Simulation summary

When Zr2TaMn (space group P4mm, No. 99) is calculated with r²SCAN, the field gradient Vzz (Ta) is 11.6 ×10²¹ V/m², the field gradient's asymmetry (Ta) is 0.00, the quadrupole coupling size (Ta) is 889 MHz, the highest NQR line (Ta) is 190 MHz and the field gradient Vzz (Mn) is 0.01 ×10²¹ V/m².
When Ca3Ni3Ge (space group Cmcm, No. 63) is calculated with r²SCAN, the field gradient Vzz (Ge) is 7.64 ×10²¹ V/m², the field gradient's asymmetry (Ge) is 0.52, the quadrupole coupling size (Ge) is 36.2 MHz and the highest NQR line (Ge) is 5.90 MHz.
When BaYAuTe2Se (space group Cmcm, No. 63) is calculated with r2SCAN+rVV10, the field gradient Vzz (Te) is 24.1 ×10²¹ V/m², the field gradient's asymmetry (Te) is 0.09, the field gradient Vzz (Se) is -12.4 ×10²¹ V/m² and the field gradient's asymmetry (Se) is 0.98.
We ran r²SCAN on Al2SnO4F2 (space group Pnma, No. 62) and found that its field gradient Vzz (F) is 10.9 ×10²¹ V/m² and its field gradient's asymmetry (F) is 0.11.
We ran r2SCAN+rVV10 on WSeS (space group P-3m1) and found that its field gradient Vzz (W) is -16.8 ×10²¹ V/m², its field gradient's asymmetry (W) is 0.00, its field gradient Vzz (Se) is -8.18 ×10²¹ V/m², its field gradient's asymmetry (Se) is 0.00, its field gradient Vzz (S) is -4.85 ×10²¹ V/m² and its field gradient's asymmetry (S) is 0.00.
We ran r²SCAN on PaCu2Sn (space group P63/mmc) and found that its field gradient Vzz (Cu) is -3.06 ×10²¹ V/m², its field gradient's asymmetry (Cu) is 0.00, its quadrupole coupling size (Cu) is 16.3 MHz, its highest NQR line (Cu) is 8.14 MHz, its field gradient Vzz (Sn) is -7.73 ×10²¹ V/m² and its field gradient's asymmetry (Sn) is 0.00.
When CaSi(PO4)2 (space group P-3) is calculated with r²SCAN, the field gradient Vzz (P) is -3.56 ×10²¹ V/m² and the field gradient's asymmetry (P) is 0.00.
When TiAl2Si (space group I4/mmm, No. 139) is calculated with r²SCAN, the field gradient Vzz (Ti) is -3.53 ×10²¹ V/m², the field gradient's asymmetry (Ti) is 0.00, the quadrupole coupling size (Ti) is 21.1 MHz, the highest NQR line (Ti) is 4.52 MHz, the field gradient Vzz (Al) is 0.31 ×10²¹ V/m² and the field gradient's asymmetry (Al) is 0.00.
We ran r²SCAN on Ca3SbN (space group P6_3/mmc, No. 194) and found that its field gradient Vzz (Ca) is 3.41 ×10²¹ V/m², its field gradient's asymmetry (Ca) is 0.01, its quadrupole coupling size (Ca) is 3.36 MHz, its highest NQR line (Ca) is 0.720 MHz, its field gradient Vzz (Sb) is 9.28 ×10²¹ V/m² and its field gradient's asymmetry (Sb) is 0.00.
We ran r2SCAN+rVV10 on C13H11NO (space group P-1, No. 2) and found that its field gradient Vzz (O) is -15.3 ×10²¹ V/m², its field gradient's asymmetry (O) is 0.26, its quadrupole coupling size (O) is 9.46 MHz, its highest NQR line (O) is 2.80 MHz, its field gradient Vzz (N) is -7.26 ×10²¹ V/m² and its field gradient's asymmetry (N) is 0.26.
When BaLaRh2N2 (space group P-4m2, No. 115) is calculated with r²SCAN, the field gradient Vzz (Ba) is -13.1 ×10²¹ V/m², the field gradient's asymmetry (Ba) is 0.00, the quadrupole coupling size (Ba) is 74.5 MHz, the highest NQR line (Ba) is 37.2 MHz, the field gradient Vzz (La) is -5.12 ×10²¹ V/m² and the field gradient's asymmetry (La) is 0.00.
We ran r²SCAN on La2RhSi3 (space group Fmmm, No. 69) and found that its field gradient Vzz (Rh) is 17.2 ×10²¹ V/m² and its field gradient's asymmetry (Rh) is 0.08.
We ran r²SCAN on Na2Zn3SnAs4 (space group Cm, No. 8) and found that its field gradient Vzz (Sn) is -4.20 ×10²¹ V/m² and its field gradient's asymmetry (Sn) is 0.04.
We ran r²SCAN on La2Co3Sn5 (space group Ibam, No. 72) and found that its field gradient Vzz (La) is 2.24 ×10²¹ V/m², its field gradient's asymmetry (La) is 0.13, its quadrupole coupling size (La) is 11.2 MHz and its highest NQR line (La) is 2.39 MHz.
When BaSrAuIn (space group Amm2, No. 38) is calculated with r²SCAN, the field gradient Vzz (Ba) is 4.15 ×10²¹ V/m², the field gradient's asymmetry (Ba) is 0.41, the quadrupole coupling size (Ba) is 23.7 MHz, the highest NQR line (Ba) is 12.2 MHz, the field gradient Vzz (Sr) is 4.91 ×10²¹ V/m² and the field gradient's asymmetry (Sr) is 0.35.
We ran r2SCAN+rVV10 on RbLiZrTe3 (space group P2_1/m, No. 11) and found that its field gradient Vzz (Rb) is -1.65 ×10²¹ V/m², its field gradient's asymmetry (Rb) is 0.28, its quadrupole coupling size (Rb) is 5.33 MHz, its highest NQR line (Rb) is 2.70 MHz, its field gradient Vzz (Li) is 0.018 ×10²¹ V/m² and its field gradient's asymmetry (Li) is 0.05.